DFT results

NiAs2Se6 (P-31m) | PBE | heat of formation 0.1 eV atom⁻¹
rhombohedral perovskite potassium metaniobate, +1.6% (0001) biaxial strain | WC | m_e* 1.32 m_0
ordered Ge0.25Si0.75 (R3m), pressure: 3 GPa | Tersoff (force field) | minimum optical phonon frequency ω_min at the Γ point (imaginary modes negative) 143.6 1/cm
Al2NP (R3m) | MACE-MPA-0+D3(BJ) (machine-learned potential) | heat of formation -0.8 eV atom⁻¹
MoRu2 (Fd-3m) | r2SCAN | cell volume per atom 15 Å³/atom
Cs2TlBiBr6 (Fm-3m), biaxially strained by -2.25% in the (001) plane, cell otherwise fixed | PBE | computed smallest valence-to-conduction band gap at the same k-point 1.450 eV
CuAg (Pm-3m) | PET-OMat-S (machine-learned potential) | cell volume per atom 15 Å³/atom
GaInAlN3 (C2/m) | PET-OMat-S+D3(BJ) (machine-learned potential) | bulk modulus B_0 193 GPa
CuPt-ordered In0.5Ga0.5P, biaxially strained by -3.6% in the (10-10) plane, cell otherwise fixed | HSE06@PBE | computed smallest valence-to-conduction band gap at the same k-point 1.456 eV; vs observed: unstrained In0.5Ga0.5P (CuPt-ordered, R3m): band gap = 1.8 eV (298 K, spontaneously ordered sample, approximate value)
Y2ScInN4 (I-4m2) | PET-MAD-S 1.6+D3(BJ) (machine-learned potential) | bulk modulus B_0 178 GPa
TiSi2O6 (C222) | HSE06 | computed smallest valence-to-conduction band gap at the same k-point 6.209 eV
LaMgSi (I4_1md) | PBE | heat of formation -0.4 eV atom⁻¹
GaNbC2 (P6_3mc) | RPBE | cell volume per atom 14 Å³/atom
spinel CdIn2O4 (Fd-3m), -1% biaxial strain in the (110) plane | CHGNet 0.3.0 (machine-learned potential) | E_strained − E_unstrained 1.337 meV/atom | mean in-plane stress (negative in compression) -1.472 GPa
La3AgGeS7 (P63) | MACE-MPA-0 (machine-learned potential) | cell volume per atom 24 Å³/atom
Hg4Zn2Se3Te3 (Pm), +2% (100) biaxial strain | PET-OMat-S (machine-learned potential) | cell volume per atom 32 Å³/atom